Computed values

## Hf2AgCu in P4mm, Zn substituting for Ag, 1 in 8
SG4 results
density of states within about 0.4 eV of the Fermi energy: 0.516 states/eV per atom

## L12 CrPd3, W_Cr, on 1 of 8 sublattice sites
PBEsol results
density of states within about 0.4 eV of the Fermi energy: 1.079 states/eV per atom
spin polarization ratio near the Fermi energy: 5.23 %
total magnetization of the cell: 1.96 μB
maximum site-projected spin moment: 3.133 μB

## InGaSTe in #187, Bi_Te, on 1 of 8 sublattice sites
LDA results
remark: doubtful: it includes the strain energy of another functional's geometry
ΔE_sub: 0.9 eV

## V2CS2 in #164, two-dimensional (2D) nanosheet, 2-layer slab
r2SCAN+D3(BJ) results
mean nearest-neighbour distance: 2.180 Å
vertical height h between the lowest and highest atoms: 13.65 Å
average layer spacing d_avg: 8.355 Å